1. Co3Ni (P-6m2), at 16 GPa: WC computed energy gap 0.00 eV
2. Sc2NbSb (P4/mmm): r2SCAN mean density of states in a window of roughly ±0.2 eV centred on EF 1.138 states/eV per atom, mean carrier speed at the Fermi energy 2.947 10⁵ m/s
3. cubic RhFe7 (Fm-3m, cubic): PBEsol (remark: doubtful: the run may have ended in a false, metastable or unconverged electronic or spin state) mean atomic volume 10.6 Å³/atom
4. orthorhombic Zr3PbC (Cmcm, orthorhombic), constrained to the Zr3GaC lattice: r2SCAN mean distance to the closest neighbouring atom 2.408 Å, avg. NN distance at the Pb site (8 neighbors) 2.958 Å